Simulation summary

Compound  Case  Theory  Remark  Result
Si(111) surface with every top-layer atom capped by a single Cl  recoil ejection of Cl from the surface, kick 25° from the outward normal at a random open azimuth to the Cl atom, which has 1 Cl-Si bond to the surface and is outermost, 1.15 nm² cell at 0 K, one trajectory after a recoil of 5.496 eV  r2SCAN molecular dynamics  -  increase in potential energy at t = 11.62 fs 1.15 eV; increase in potential energy at t = 23.69 fs 2.32 eV; increase in potential energy at t = 41.23 fs 3.46 eV; increase in potential energy at t = 63.87 fs 4.17 eV; increase in potential energy at t = 89.97 fs 4.30 eV; increase in potential energy at t = 117.18 fs 4.14 eV
adsorbate-free W(110)  one impact of a neutral 25 eV F atom, incident perpendicular to a 0 K slab, targeted 0.1 Å from the uppermost W atom, undeflected path passing 0.10 Å from a top W atom and 1.48 Å from one 2.1 Å below the top, depths positive below and negative above the uppermost host atom  r2SCAN molecular dynamics  the pseudopotentials make the closest collision's repulsion too high; one trajectory, not a mean  increase in potential energy at t = 0.5 fs -1.88 eV; increase in potential energy at t = 4.3 fs -3.31 eV; increase in potential energy at t = 8 fs -4.39 eV; increase in potential energy at t = 12.7 fs 21.85 eV; increase in potential energy at t = 13.4 fs 22.93 eV; increase in potential energy at t = 18.9 fs -4.00 eV
Si$_{0.5}$Ge$_{0.5}$(100)-(2×1):Cl surface with one Cl bonded to each dimer atom  one impact of a neutral 25 eV Ar atom, incident along the normal, on a line that passes 0.53 Å from Cl 2.0 Å above the top and 1.22 Å from Ge at the top, slab at 0 K, depths below the host's highest atom, negative above it  r2SCAN molecular dynamics  one trajectory, not a mean  increase in potential energy at t = 1.2 fs -0.01 eV; increase in potential energy at t = 7.1 fs 0.07 eV; increase in potential energy at t = 13 fs 0.98 eV; increase in potential energy at t = 19.3 fs 6.17 eV; increase in potential energy at t = 25.7 fs 12.62 eV; increase in potential energy at t = 29.6 fs 11.67 eV
adsorbate-free Pt(111)  one impact of a neutral 4 eV Xe atom, target at 0 K, bombarded at 45° to the normal, line of incidence 1.84 and 1.91 Å from two Pt atoms in the top surface plane, depth zero at the highest host atom, negative on the vacuum side  r2SCAN molecular dynamics  one trajectory, not a mean  increase in potential energy at t = 142.7 fs 1.42 eV; increase in potential energy at t = 172.7 fs 1.16 eV; increase in potential energy at t = 244.7 fs 0.92 eV; increase in potential energy at t = 316.7 fs 0.75 eV; increase in potential energy at t = 388.7 fs 0.39 eV; increase in potential energy at t = 460.7 fs 0.65 eV